{"formula": "triclinic Hg3 Mg1 S2 Se4 Zn2", "sg": "P1", "xc": "LDA", "energy of mixing from Mg2ZnSSe2 and Hg2ZnSSe2 in the Imm2 structure [meV/atom]": -2.191}
{"formula": "monoclinic Hg1 Mg1 S1 Se2 Zn1", "sg": "Cc", "xc": "HSE06", "energy of mixing from Mg2ZnSSe2 and Hg2ZnSSe2 in the Imm2 structure [meV/atom]": 0.762}